crystal & space group & method & electric field gradient (EFG) V$_{zz}$ at arsenic nuclei [×10²¹ V/m²] & η$_Q$(As) & magnitude of e²qQ/h at the As site [MHz] & highest ν$_{NQR}$(As) [MHz] \\
\hline
Cs$_2$NaLuAs$_2$ & Ibam & r²SCAN+rVV10 & 6.99 & 0.26 & 52.6 & 26.6 \\